- rhombohedral Mg₄Se₅Zn (R3m): HISS computed VBM–CBM gap 3.46 eV